Q: What does vdW-DF-C09 give for RbAgO2 (space group Pmmm) (on the lattice of KAgO2) (remark: without LO-TO splitting)?
A: The highest Γ-point phonon frequency is 588 1/cm.

Task: estimate the PET-OMAD-S (machine-learned potential) result for HfRuIrAl (space group F-43m, #216).
Answer: polycrystalline shear modulus in the Voigt-Reuss-Hill approximation 114.2 GPa, isotropic Young's modulus in the Voigt–Reuss–Hill (VRH) scheme 291.5 GPa, C11 372.6 GPa, C12 140.0 GPa, C44 112.8 GPa and isotropic Poisson ratio (VRH) 0.277

Q: What does optB86b-vdW give for ZrOsGe (space group P-62m, #189)?
A: The calculated band gap is 0.0 eV.

Q: What does HSE06 give for Mg2Hg2ZnS5 (space group R3m) (-2.25% biaxial strain in the (11-20) plane, other dimensions held) (remark: without LO-TO splitting)?
A: The highest Γ-point phonon frequency is 415 1/cm.

Q: What does GGA-PBEsol give for magnesium gallium selenide (space group I-42m, #121)?
A: The me* is 0.13 m₀.

Task: estimate the r²SCAN result for Sr4BiTe2Br (space group I4/mmm) (remark: doubtful).
Answer: me* 0.37 m₀

Task: estimate the optB86b-vdW result for Cd2Pb2AsP2Sb (space group C2, #5).
Answer: density of electronic states g(E) within roughly 0.2 eV on either side of the Fermi level 0.068 states/eV per atom

Task: estimate the r²SCAN result for Cs2AuCuSe2 (space group C2/m, #12).
Answer: cell parameter a 15.69 Å, unit cell dimension b 5.474 Å, unit-cell parameter c 5.361 Å, D_calc 4.938 g cm⁻³, ⟨dNN⟩ 2.767 Å and angle β between the conventional lattice vectors a and c 91.06 degrees